First-principles data

- ReO3-type scandium fluoride: r2SCAN meta-GGA net magnetization 0.0 μB per atom
- PtCa₂O₄ in I4/mmm, no. 139: r2SCAN meta-GGA net magnetization 0.0 μB per atom
- yttrium indium oxide (YInO₃) in I2₁2₁2₁, no. 24: HSE06 hybrid DFT net magnetization 0.0 μB per atom
- RuBa₂O₅ in I4mm, no. 107: r2SCAN meta-GGA net magnetization 0.0 μB per atom